Formula; Symmetry; System; Theory; Remark; Result
zinc-blende GaAs; F-43m; Ta on Ga's site, net spin 0 μB at charge +2 and 1 μB at charge +1; DD-r2SCAN; such barriers missed their lab check, and real ones can be far lower; "classical barrier for hole capture at charge state +1 (configuration-coordinate diagram) 0.01 eV; Marcus hole-capture barrier, q = +1 0.00 eV"
alpha-Al2O3; R-3c; W on Al's site, net spin 2 μB at charge -1 and 1 μB at charge -2; HISS; "one charge is never the lowest (negative U); a lower state was found; such barriers missed their lab check, and real ones can be far lower"; classical electron capture barrier at charge -1 from the configuration coordinate diagram 0.20 eV
GaP (gallium(III) phosphide); -; nickel at the gallium position, M_tot = 2 μ_B at q = -1, M_tot = 1 μ_B at q = -2; r2SCAN; "from an extrapolated curve; such barriers missed their lab check, and real ones can be far lower"; "classical electron capture barrier at charge -1 from the configuration coordinate diagram 0.27 eV; classical barrier for hole capture at charge state -2 (configuration-coordinate diagram) 2.14 eV"
bixbyite indium sesquioxide; Ia-3; selenium at the oxygen position, total magnetic moment 1 μB for q = +3 and 0 μB for q = +2, metastable configuration at q = +2; HSE06; "it has rearranged away from the named sites; one charge is never the lowest (negative U); from an extrapolated curve; such barriers missed their lab check, and real ones can be far lower"; classical electron capture barrier at charge +3 from the configuration coordinate diagram 0.01 eV
β-gallia; -; interstitial oxygen, M_tot = 1 μ_B at q = +1, M_tot = 0 μ_B at q = 0; r2SCAN; such barriers missed their lab check, and real ones can be far lower; classical electron capture barrier at charge +1 from the configuration coordinate diagram 0.14 eV
4H-silicon carbide; P6_3mc; defect pair of boron at the carbon position and magnesium at the silicon position, C(h) and Si(h) sites, total moment 0 μB at q = +3 and 1 μB at q = +2, metastable geometry at q = +2; HSE06; "it has rearranged away from the named sites; the same atoms are lower as another defect; one charge is never the lowest (negative U); from an extrapolated curve; such barriers missed their lab check, and real ones can be far lower"; classical electron capture barrier at charge +3 from the configuration coordinate diagram 1.06 eV
Ge (germanium); -; defect pair of a substitutional gallium impurity and a substitutional sulfur impurity, M_tot = 0 μ_B at q = +1, M_tot = 1 μ_B at q = 0; HISS; "from an extrapolated curve; such barriers missed their lab check, and real ones can be far lower"; classical electron capture barrier at charge +1 from the configuration coordinate diagram 0.30 eV
monoclinic HfO2; P21/c; Ca on Hf's site next to interstitial H, net spin 1 μB at charge -2 and 0 μB at charge -3, in a metastable form at charge -2; HSE06; "one charge is never the lowest (negative U); the pair isn't bound at some charges; such barriers missed their lab check, and real ones can be far lower"; "classical electron capture barrier at charge -2 from the configuration coordinate diagram 0.03 eV; Marcus-theory energy barrier to electron capture, initial charge -2 0.07 eV"
AlN (aluminum nitride); -; molybdenum at the aluminum position, total magnetic moment 3 μB for q = 0 and 4 μB for q = -1, metastable configuration at q = 0; DD-r2SCAN; "the carrier changes its orbital on the way; such barriers missed their lab check, and real ones can be far lower"; "classical electron capture barrier at charge 0 from the configuration coordinate diagram 0.58 eV; Marcus-theory energy barrier to electron capture, initial charge 0 0.41 eV"
HfZrO4 (HZO); Pc; titanium at the hafnium position, M_tot = 1 μ_B at q = -1, M_tot = 2 μ_B at q = -2; HISS; such barriers missed their lab check, and real ones can be far lower; "classical electron capture barrier at charge -1 from the configuration coordinate diagram 0.01 eV; Marcus-theory energy barrier to electron capture, initial charge -1 0.01 eV"
rutile (titania); -; mercury at the titanium position, M_tot = 1 μ_B at q = -1, M_tot = 0 μ_B at q = -2; DD-r2SCAN; "one charge is never the lowest (negative U); depends on the cell's size; the host also self-traps holes; such barriers missed their lab check, and real ones can be far lower"; "classical barrier for hole capture at charge state -2 (configuration-coordinate diagram) 0.00 eV; Marcus hole-capture barrier, q = -2 0.00 eV"
alpha-quartz silicon dioxide; -; defect pair of fluorine at the oxygen position and an oxygen-site vacancy, total magnetic moment 1 μB for q = 0 and 0 μB for q = -1, metastable configuration at q = 0; HISS; "it has rearranged away from the named sites; one vibration describes it poorly; from an extrapolated curve; such barriers missed their lab check, and real ones can be far lower"; classical barrier for hole capture at charge state -1 (configuration-coordinate diagram) 1.40 eV